Calculated properties

SmNiGe [Pnma] by DFT-r2SCAN => unscreened plasma energy of free electrons 3.22 eV, least unscreened plasma energy over polarisations 2.89 eV, lowest plasmon 15.33 eV, sunlight absorbed by an opaque piece 51 %, daylight through a 10 nm film 33 %, width of hyperbolic range 0.00 eV